DFT results

1. BiSb3Te6, 2D sheet, +3% equibiaxial in-plane strain: DFT-PBE electron affinity 4.70 eV
2. WSSe, 2D sheet, +0.8% equibiaxial in-plane strain: DFT-r2SCAN (remark: doubtful) electron affinity 4.32 eV
3. MoSe2, sheet: MS2 electron affinity 3.95 eV
4. InSe, sheet: PBE0@PBE electron affinity 3.01 eV
5. BiSbSe2Te, 2D sheet: DFT-HSE06 (remark: doubtful) electron affinity 4.77 eV
6. molybdenum disulphide, 2D sheet: DFT-r2SCAN electron affinity 4.39 eV
7. BiScSeTe2, 2D sheet, uniaxial Δa/a_0 = +4.8% at fixed transverse dimensions, with a the shortest lattice vector: DFT-PBE electron affinity 4.76 eV
8. ScTeCl, 2D sheet, +3% equibiaxial in-plane strain: DFT-r2SCAN (remark: doubtful) electron affinity 3.63 eV
9. ordered Mo0.25W0.75S0.5Se1.5, 2D sheet: DFT-PBEsol (remark: doubtful) electron affinity 3.87 eV
10. ordered In0.5Ga0.5O, 2D sheet: HSE06@PBE (remark: doubtful) electron affinity 6.45 eV
11. bismuth telluroiodide, 2D sheet, +0.75% equibiaxial in-plane strain: DFT (LDA) (remark: doubtful) electron affinity 4.19 eV
12. SnCdO2, 2D sheet: revPBE+D3(BJ) (remark: doubtful) electron affinity 1.83 eV